PET-OMAD-S (machine-learned potential) predicts that tetragonal Pb₂GaSbO₆ (space group P4/mmm) (+1% biaxial strain in the (100) plane) has a strain-induced change in total energy of 2.216 meV per atom and an average in-plane stress (σ_xx + σ_yy)/2 (tensile > 0) of 2.752 GPa.
MACE-MPA-0 (machine-learned potential) predicts that Pt2Si3 (space group P63/mmc) (+1.6% biaxial strain in the (0001) plane, other dimensions held) has a strain-induced change in total energy of 8.732 meV per atom and an average in-plane stress (σ_xx + σ_yy)/2 (tensile > 0) of 5.237 GPa.
MACE-MPA-0 (machine-learned potential) gives BiMn2VO7 (space group Cm) (+2% biaxial strain in the (001) plane) a strain-induced change in total energy of 5.755 meV per atom and an average in-plane stress (σ_xx + σ_yy)/2 (tensile > 0) of 3.511 GPa.
rSCAN gives an isolated sheet of GeSb₂Te₄ (-1% biaxial strain in its plane) a strain-induced change in total energy of 1.858 meV per atom and an average in-plane stress (tensile positive) of -1.273 N/m.
rigid-ion Morse (force field) predicts that trigonal MgZnO₂ (space group P3m1) (+1% biaxial strain in the (0001) plane) has a strain-induced change in total energy of 1.037 meV per atom and an average in-plane stress (σ_xx + σ_yy)/2 (tensile > 0) of 1.345 GPa.
PBE+D3(BJ) gives trigonal NbMoS₄ (space group P3̄m1) (-1.6% biaxial strain in the (0001) plane) a strain-induced change in total energy of 8.119 meV per atom and an average in-plane stress (σ_xx + σ_yy)/2 (tensile > 0) of -4.389 GPa.
CHGNet 0.3.0 (machine-learned potential) predicts that rhombohedral Ni₄In₇Sb (space group R3m) (+2.4% biaxial strain in the (0001) plane, other dimensions held) has a strain-induced change in total energy of 11.43 meV per atom and an average in-plane stress (σ_xx + σ_yy)/2 (tensile > 0) of 3.482 GPa.
Stillinger-Weber (force field) predicts that tetragonal Cd₂ZnSe₃ (space group I4̄m2) (-3% biaxial strain in the (001) plane, other dimensions held) has a strain-induced change in total energy of 20.78 meV per atom and an average in-plane stress (σ_xx + σ_yy)/2 (tensile > 0) of -4.487 GPa.